Computed values

MS-B86bl gives trigonal PtB (platinum monoboride) (P-3m1) a theoretical bandgap energy of 0.00 eV. MACE-MPA-0 (machine-learned potential) predicts that tetragonal AlAu5Mg4 (P4/mmm) has a Voigt–Reuss–Hill shear modulus of 25.17 GPa, a VRH-averaged elastic modulus E of 68.42 GPa, a c11 of 97.34 GPa, a c12 of 73.56 GPa, a c13 of 73.08 GPa and a c33 of 94.81 GPa. r2SCAN predicts that the rhombohedral AuPdPt2Mg4(10-10) surface (R-3m) (6.5 Å thick film) has a mean nearest-neighbor separation of 2.644 Å, a slab thickness between the outermost nuclei of 5.239 Å and a minimum interatomic distance of 2.503 Å. PBEsol predicts that monoclinic Bi2SO6 (C2/c) has a cell volume per atom of 13.0 Å³/atom. MACE-MPA-0 (machine-learned potential) predicts that the monoclinic TiVLiSe4(010) surface (Cm) (6.9 Å thick film) has a surface formation energy of 0.37 J m-2. PET-OMAD-S (machine-learned potential) gives YRh2Sn (P63/mmc) (remark: without LO-TO splitting) a maximum zone-center phonon frequency (no LO-TO splitting) of 208 cm^-1. WC predicts that monoclinic SnGaAg4Au4 (C2) has a near-Fermi-level density of states (DOS, window half-width ≈ 0.4 eV) of 0.278 states/eV per atom. PBEsol gives a neutral yttrium-on-gallium antisite (Y_Ga) in tetragonal Ga4Pt3Y (P4/mmm) (32-atom supercell) a near-Fermi-level density of states (DOS, window half-width ≈ 0.4 eV) of 0.457 states/eV per atom. rMS-RPBEl gives a manganese-for-silicon substitution (Mn_Si) in 1T-silicon ditelluride (1 of 9 replaced) (remark: doubtful) a near-Fermi-level density of states (DOS, window half-width ≈ 0.4 eV) of 0.339 states/eV per atom and a total magnetic moment per cell of 2.667 μ_B. PBEsol predicts that Sc6N5 (C2/m) has a cell volume per atom of 12.3 Å³/atom. r2SCAN predicts that a neutral scandium vacancy defect (v_Sc) in tetragonal ZnPt2Sc (I4/mmm) (32-atom supercell, referenced to the pure elements) has a defect formation enthalpy ΔH_f of 3.58 eV. PBEsol gives orthorhombic Ni3Pd2GeSi3 (Amm2) an incompressibility of 178 GPa. TPSS gives an antimony-for-tin substitution (Sb_Sn) in rhombohedral SnC (tin carbide) (R-3m) (1 of 14 replaced) (remark: doubtful: it includes the strain energy of another functional's geometry) a substitutional energy of 1.07 eV. PBEsol gives a neutral sulfur vacancy defect (v_S) in orthorhombic PdGeS (Pca21) (24-atom supercell, referenced to the pure elements) a defect formation enthalpy ΔH_f of 2.40 eV. PBEsol gives a neutral molybdenum-on-tungsten antisite (Mo_W) in tetragonal ordered W0.5Mo0.5Si (P4mm) (32-atom supercell, referenced to the pure elements) a defect formation enthalpy ΔH_f of -0.28 eV. r2SCAN predicts that an antimony-for-silicon substitution (Sb_Si) in hexagonal Ti2WC2Si (P63/mmc) (1 of 8 replaced) has a substitutional energy of 0.62 eV. PBEsol+DMFT predicts that tetragonal TiZr2C3 (I4/mmm) has a highest long-lived on-site d-electron moment in the paramagnetic (PM) phase of 0.000 μ_B and an instantaneous d-shell moment (maximum over sites) of 1.475 μ_B. HSE06 predicts that orthorhombic BiCu6SbSe8 (Amm2) has a theoretical bandgap energy of 0.00 eV. r2SCAN predicts that Nb3V (Fm-3m) has a near-Fermi-level density of states (DOS, window half-width ≈ 0.2 eV) of 1.575 states/eV per atom and an average band velocity magnitude at E_F of 4.593 10⁵ m/s. HSE06 predicts that the hexagonal ordered Sc2In0.5Ga0.5N(11-20) surface (P-6m2) (8.0 Å thick film) has a theoretical bandgap energy of 0.00 eV. LDA gives monoclinic ordered Rb2MgI0.5Cl0.5Br3 (C2/m) (remark: doubtful: it includes the strain energy of another functional's geometry) an energy relative to the composition-weighted average of Rb2MgClBr3 and Rb2MgIBr3 in their Immm forms of -1.267 meV atom⁻¹. LDA gives the (010) surface of MoCS (Cmc21) (20.2 Å film) a work function Φ of 5.08 eV. HSE06 gives an antimony-for-bismuth substitution (Sb_Bi) (next to 6 Te) in trigonal GeBi4STe6 (P-3m1) (1 of 12 replaced) a theoretical widest DOS gap near the Fermi level E_F of 0.750 eV and a theoretical energy separation between the highest filled and lowest empty states of 0.750 eV. MS1 predicts that an arsenic-for-antimony substitution (As_Sb) in trigonal Sn2Sb2Se5 (P-3m1) (1 of 8 replaced) (remark: doubtful: it includes the strain energy of another functional's geometry) has a substitutional energy of 0.43 eV.